rev-vdW-DF2 predicts that CH2CHC(O)CHCHCHC adsorbed on the Rh (111) facet (remark: this method missed its lab check) has a reaction energy to form it from the gases CH4, H2O and H2 of 6.27 eV. HSE06 predicts that interstitial H atom in the vicinity of the a-HfO2/a-InGaZn4O7 interface (a-HfO2, 1.1 Å from interface 1, 1 O (q = +1) or 1 Hf + 1 Zn (q = -1) neighbors, EF at a-InGaZn4O7 VBM, chemical potential from the H2 molecule) (remark: one site in one model; not checked against measurements) has a formation energy, charge state +1 of -2.93 eV. r2SCAN+rVV10//rev-vdW-DF2 predicts that NH on CsCl-structured RuSi(110), mixed Ru/Si termination (remark: the same calculation in rev-vdW-DF2 missed its lab check) has an E_f (vs. NH3(g), H2(g)) of -0.12 eV. rev-vdW-DF2 gives CH3NHCCH2 adsorbed on the Ru (0001) facet (remark: this method missed its lab check) a reaction energy to form it from the gases CH4, NH3 and H2 of 1.80 eV. r2SCAN+rVV10//rev-vdW-DF2 gives SiH2CH3 on the Mo/Si-terminated (110) surface of tetragonal MoSi2 (remark: the same calculation in rev-vdW-DF2 missed its lab check) a reaction energy to form it from the gases CH4, SiH4 and H2 of -0.84 eV. HSE06 (relaxed in HSE06) gives F on O's site in amorphous Ga2O3 (at an O site originally bonded to Ga at 1.81 Å, Ga at 1.87 Å, Ga at 1.92 Å, Fermi level at the conduction band minimum, against ½F2 and ½O2) (remark: a learned potential made the glass; not checked against measurements; one site in one model; includes a lasting rearrangement of the glass) a formation energy of the defect in the -1 charge state of 0.28 eV. r2SCAN+rVV10//rev-vdW-DF2 predicts that CH3CH adsorbed on the Al-terminated Al3Ti(110) surface (remark: the same calculation in rev-vdW-DF2 missed its lab check) has an E_f (vs. CH4(g), H2(g)) of 1.78 eV. RPBE//rev-vdW-DF2 predicts that c-CH2CH2CHCHCH on HfN(100) with mixed Hf/N termination (remark: the same calculation in rev-vdW-DF2 missed its lab check; the program warned about an electronic state) has an E_f (vs. CH4(g), H2(g)) of 5.53 eV. r2SCAN+rVV10//rev-vdW-DF2 predicts that MoO(N(CH3)2) adsorbed on Mo(111) (remark: the same calculation in rev-vdW-DF2 missed its lab check) has an E_form (ref. Mo(s), CH4(g), NH3(g), H2O(g), H2(g)) of -1.08 eV. HSE06 gives O interstitial in 1:1:2 (In:Ga:Zn) amorphous In-Ga-Zn oxide (at a site where it rests at charge 0 as a peroxide ion, with O bonded to Ga at 1.89 Å, Ga at 1.97 Å, and O bonded to Zn at 2.10 Å, In at 2.14 Å, Fermi level at the conduction band minimum, against ½O2) (remark: a learned potential made the glass; not checked against measurements, and a related check on crystals missed; one site in one model; includes a lasting rearrangement of the glass) a formation energy of the defect in the -2 charge state of -1.12 eV. HSE06 gives fluorine interstitial (F_i) in amorphous In-Ga oxide with In:Ga = 3:1 (site of a twofold-coordinated fluoride anion at charge -1, F–In distances of 2.12 and 2.21 Å, Fermi energy at the conduction band edge, with respect to ½F2) (remark: a learned potential made the glass; not checked against measurements; one site in one model) a formation energy of the defect in the -1 charge state of -2.73 eV. r2SCAN predicts that a neutral missing molybdenum atom (v(Mo)) in Mo2N (space group I41/amd) (chemical potentials bounded by the elemental phases or spontaneous vacancy formation, competing compounds not considered) (remark: not checked against measurements; the host's order may not be its lowest; the perfect host can distort, which makes this less sure) has an energy of formation at Mo-rich chemical potentials of 0.02 eV and an energy of formation at N-rich chemical potentials of 0.00 eV. RPBE//rev-vdW-DF2 predicts that Ti(N(CH3)2)2(HCl)(NH)Cl adsorbed on N/Ti-terminated TiN(100) (remark: the same calculation in rev-vdW-DF2 missed its lab check) has an E_form (ref. Ti(s), CH4(g), NH3(g), HCl(g), H2(g)) of 1.39 eV. HSE06 (relaxed in HSE06) predicts that fluorine incorporated in place of oxygen in an amorphous In-Ga-O network (In-to-Ga ratio of 1 to 5) (for EF at the conduction band minimum and ½F2 and ½O2 reservoirs, at the oxygen site formerly bound to gallium at 1.83, 1.95 and 1.95 Å) (remark: a learned potential made the glass; not checked against measurements; one site in one model) has a formation energy of the defect in the +1 charge state of -0.49 eV and a formation energy of the defect in the -1 charge state of 0.64 eV. r2SCAN gives near-interface H interstitial in GeO2/Ge(001) (0.8 Å into the amorphous GeO2 from interface 1, bonded to 1 O at charge +1, bonded to 1 O at charge -1, Fermi level at the VBM of Ge, against H2 molecules) (remark: one site in one model; the H stays a proton, with its electrons on the stack's own atoms; not checked against measurements) a formation energy, charge state 0 of 0.73 eV. r2SCAN gives an O vacancy near the interface of amorphous HfO2 on amorphous InGaZnO4 (0.0 Å into the amorphous HfO2 from interface 1, at a site bonded to 2 Hf + 1 In + 1 Zn, Fermi level at the VBM of amorphous InGaZnO4, against O2 molecules) (remark: one site in one model; includes a wider rearrangement of the stack; not checked against measurements) a formation energy, charge state 0 of 3.67 eV. rev-vdW-DF2 predicts that CHCCHC adsorbed on the Co (0001) facet (remark: this method missed its lab check) has an E_f (vs. CH4(g), H2(g)) of 4.60 eV. rev-vdW-DF2 predicts that IrHF5 adsorbed on the Ir (111) facet (remark: this method missed its lab check; some starts fell apart, so it may be short-lived) has a formation energy referenced to solid Ir and gas-phase HF and H2 of 2.78 eV. HSE06 gives interstitial Cl in amorphous In-Zn oxide (In:Zn = 5:1) (at a site where it rests at charge -1 as a chloride ion, with Cl bonded to Zn at 2.41 Å, Zn at 2.42 Å, In at 2.83 Å, Fermi level at the conduction band minimum, against ½Cl2) (remark: a learned potential made the glass; not checked against measurements; one site in one model) a formation energy of the defect in the -1 charge state of -0.82 eV. HSE06 predicts that an interstitial O2 molecule in a-InGaZnO of composition In:Ga:Zn = 3:1:1 (adjacent to a void, where the charge 0 state is a triplet O2 molecule with no metal bound to either O, Fermi energy at the conduction band edge, relative to gaseous O2) (remark: a learned potential made the glass; not checked against measurements, and a related check on crystals missed; without dispersion; one site in one model) has a formation energy of the defect in the 0 charge state of 0.39 eV, a formation energy of the defect in the -1 charge state of -0.04 eV and a formation energy of the defect in the -2 charge state of 0.06 eV. RPBE//rev-vdW-DF2 predicts that ring-C6 adsorbed on Si-terminated NbSi2(10-12) (ring-C6: a ring of bare carbon atoms) (remark: the same calculation in rev-vdW-DF2 missed its lab check; the surface itself rearranges) has an E_f (vs. CH4(g), H2(g)) of 11.67 eV. rev-vdW-DF2 gives Ni(CH2CHCH2) adsorbed on (110)-oriented, Al/Ni-terminated NiAl after predeposition of 12.8 Al atoms per nm² (0.94 nm² surface supercell) (remark: this method missed its lab check on clean surfaces) a formation energy referenced to solid Ni and gas-phase CH4 and H2 of 1.60 eV. DD-PBE0 gives nitrogen incorporated in place of oxygen in a low-density amorphous InGaZnO4 network (mass density 5.53 g/cm³) (on O site, pre-defect bond distances 1.87 Å to Ga and 2.11/2.24/2.42 Å to In, EC − EF = 0, w.r.t. ½N2 and ½O2) (remark: a learned potential made the glass; not checked against measurements, and a related check on crystals missed; one site in one model; includes a lasting rearrangement of the glass) a formation energy of the defect in the +1 charge state of 5.60 eV. r2SCAN+rVV10//rev-vdW-DF2 gives CNC(CH3)(O)NC adsorbed on the Ni (111) facet (remark: the same calculation in rev-vdW-DF2 missed its lab check) an energy of formation from CH4(g), NH3(g), H2O(g) and H2(g) of 7.06 eV.